Simulation summary

1. Ru (ruthenium metal) (P63/mmc), solute element Co at the (0001)-oriented free surface, unreconstructed, with the A step (close-packed, with a square microfacet), on the vicinal (01-19) surface with terraces 10.5 Å wide on average, between A and B steps in turn, one Co per 8.1 Å of step, with Co attached to the step as an adatom: r2SCAN+rVV10 on rescaled PBEsol geometries (remark: this functional magnetizes the slab; a lower electronic state may be missing) Co magnetic moment 2.0 μ_B